First-principles data

- tetragonal HfZrO4 [P-4m2, #115], neutral vacancy on the Zr sublattice (V(Zr)), supercell of 24 atoms: DFT (PBEsol) total magnetization of the cell 4 Bohr magnetons, maximum atom-resolved spin moment 0.750 Bohr magnetons
- orthorhombic Mg2ZnO3 [Pmmm, #47], neutral vacancy on the Mg sublattice (V(Mg)) (site 1 of 3), supercell of 48 atoms: DFT (PBEsol) total magnetization of the cell 0.019 Bohr magnetons, maximum atom-resolved spin moment 0.001 Bohr magnetons
- trigonal WMo3S6Se2 [P3m1, #156], neutral vacancy on the Mo sublattice (V(Mo)) (site 2 of 3), supercell of 36 atoms: PBE+D3(BJ) (remark: doubtful) total magnetization of the cell 0.233 Bohr magnetons, maximum atom-resolved spin moment 0.078 Bohr magnetons
- monoclinic ZrSnGeSiO8 [Pm, #6], N substituting for O (N(O)) (next to 2 Ge and 1 Sn), with 12.5% nitrogen: DFT (r2SCAN) total magnetization of the cell 0.999 Bohr magnetons